Computed values

[r²SCAN+rVV10] polar orthorhombic (Pca21) Hf0.5Zr0.5O2 with Y on 12.5% of the cation sites and compensating vacancies on 3.12% of the O sites, stress-free, one quasi-random Hf14Zr14Y4O62 cell, uniform polarization reversal with oxygen crossing the cation planes, through Pbcm (remark: not checked against measurements): switching barrier = 167.5 meV per formula unit, energy of the reversed state relative to the start, with the dopants left in place = 21.8 meV per formula unit, spontaneous polarization (half the charge switched along c) = 70.7 μC/cm²
[r²SCAN with semicore states] amorphous oxide with a metal composition of In:Ga:Zn = 2:2:1, O atom (bonded to 1 In and 2 Ga at 1.86 to 2.20 Å), pristine, quenched model 2 (remark: such values missed their lab check; a learned potential made the glass; the sign means little, as η is near 1): quadrupole coupling C_Q of ¹⁷O = -2.39 MHz
[RPBE//rev-vdW-DF2] Ti(CH3CH(CH3)OH)(CH3CH(CH3)O)2N adsorbed on N/Ti-terminated TiN(100) (remark: the same calculation in rev-vdW-DF2 missed its lab check): formation energy (against Ti(s), CH4(g), H2O(g), NH3(g) and H2(g)) = 5.63 eV
[r²SCAN+rVV10] La-doped monoclinic HfO2 (P21/c) with La on 18.8% of cation sites and charge-compensating vacancies on 4.69% of O sites, zero stress, one Hf26La6O61 special quasirandom structure (SQS): mean Born effective charge of La = 4.27 e, mean Born effective charge of Hf = 5.02 e, mean Born effective charge of O = -2.56 e
[PBEsol + Boltzmann transport with a constant mean free path] BiY2O2 in I4/mmm, cell and coordinates from the r²SCAN meta-GGA (remark: the same calculation in r2SCAN missed its lab check; may not be converged; so anisotropic that a polycrystal's value can lie far from the mean; numerically unsure, as it hardly conducts in one direction): apparent carrier density from the size of the mean Hall coefficient at 295 K = 1.80 ×10²² cm⁻³
[BEEF-vdW on rev-vdW-DF2 geometries] adsorbate-free Cu(111) surface, ordered monolayer of the phosphonic acid C11H26NO3P (R-PO(OH)2 → RPO3H* + ½ H2, R = 11-aminoundecyl) (remark: not checked against measurements; a small difference, which magnifies errors): reaction energy per added molecule (on going from 3.64 to 4.55 per nm², negative if favourable) = -1.4 eV, reaction energy per added molecule (on going from 4.55 to 5.21 per nm², negative if favourable) = -1.0 eV
[ωB97M-V/C-PCM//B3LYP-D4] aqueous GeCl2(OH)-OGeH3 + HF reaction (Ge–O cleavage, GeO2 cluster model), 1 M etchant, 3 more waters treated explicitly, associative channel (remark: this method missed its lab check; the vibrations don't confirm a saddle): Gibbs energy of the third transition state relative to the separated reactants (Ge-O breaks, 25 °C) = 36.0 kJ/mol
[PBE0-D3(BJ) on r²SCAN+rVV10 geometries] amorphous fluorinated silicon oxide (SiOF) with 7 at.% fluorine (simulation cell Si36F8O68), reaction Si-F + HCl → Si-Cl + HF of one molecule with one Si-F bond, scissile bond 1.58 Å, one site picked for a low-lying TS, Si reaction center bound to F (1.58 Å), O (1.60 Å), O (1.61 Å) and O (1.61 Å), departing F bound to 1 Si (remark: barely checked against measurements; the glass is a bond-switching model; probably about 0.2 eV too low, to judge by coupled cluster on molecules): transition-state energy (relative to the free gas and the empty glass) = 1.51 eV, activation barrier (from the molecule's lowest state beside the bond) = 1.70 eV
[DD-PBE0 on HSE06 geometries] ZnGaInO4 in P2/m, Zn_Ga, Ga and Zn ordered in rows, charge +1, spin 1, about Cs symmetry, nucleus: In with 6 O at 2.16 to 2.23 Å, 4.68 Å from the atom with the most spin (remark: the isotropic part lacks core polarization): isotropic ¹¹⁵In hyperfine coupling a = -10.3 MHz, axial ¹¹⁵In hyperfine coupling b (A∥ = a + 2b) = 0.23 MHz
[scalar-relativistic PBE0] isolated neutral As–In atom pair, collision: head-on, energy: CM frame, electronic state: lowest found (remark: not checked against measurements): distance of closest approach (at 1000 eV) = 0.650 Å, distance of closest approach (at 3000 eV) = 0.4641 Å
[r²SCAN-D4//ωB97X-D3(BJ)] ion-pair production in the gas phase (e + SiH2FI → SiH2F⁺ + I⁻ + e) (remark: not checked against measurements): thermochemical threshold energy at 0 K = 8.47 eV
[DFT (r2SCAN)] N on O's site in a stack of amorphous SiO2 between W(110) electrodes with 1.8 more O per nm², 9.2 Å from the electrode's outer plane at interface 1, in the amorphous SiO2, at a site bonded to 2 Si, 8.8×10¹³ per cm² (remark: one site in one model; a lone defect's would differ; not checked against measurements): formation energy at the electrode's Fermi level (against N2 molecules and O2 molecules) = 4.47 eV